With MACE-MPA-0 (machine-learned potential), we obtain for MgZn$_{6}$Se$_{5}$Te$_{2}$ (R3m, no. 160) a volume per atom of 26 Å³ per atom.
Calculations on ScGaAl$_{2}$N$_{4}$ (P$\bar{4}$2m, no. 111) (-4.5% uniaxial strain along [001]) with AM05 yield a volume per atom of 12 Å³ per atom.